Simulation summary

## rhombohedral cesium rubidium sodium arsenide CsRb2Na3As2 (space group R-3m)
SevenNet-l3i5 (machine-learned potential) results
remark: doubtful: the cell and its end members may not have kept one structure
excess enthalpy over a mechanical mixture of R-3m Cs3Na3As2 and R-3m Rb3Na3As2: -9.710 meV per atom

## Cs2RbNa3As2 (space group R-3m)
N12-SX results
remark: doubtful: the cell and its end members may not have kept one structure
excess enthalpy over a mechanical mixture of R-3m Cs3Na3As2 and R-3m Rb3Na3As2: 17.88 meV per atom